Calculated properties

compound; system; functional; remark; ΔE_ads, reactive, from the gas phase (exothermic < 0) [eV]
CoCp(CO)2 adsorbed on dried amorphous SiO2, with strained, exposed Si and 1.4 free OH per nm²; coverage 0.69 per nm², reacted: its Co on 1 Si, 1 of its C on 1 O, inserted into a surface bond, and in the surface 1 Si-O bond opened; rev-vdW-DF2//r2SCAN+rVV10; "the same calculation in r2SCAN+rVV10 missed its lab check; one small patch, and a learned potential made the glass; the surface is metastable, as it has a lower form; other products may be lower"; -1.14
SiF2 on mono-H-terminated Si(100)-(2×1), both dimer atoms carrying one H each; coverage 0.85 per nm², reacted: its Si on 2 Si, inserted into a surface bond, and in the surface 1 Si-Si bond opened; r2SCAN+rVV10; "not checked against measurements; other products may be lower"; -1.95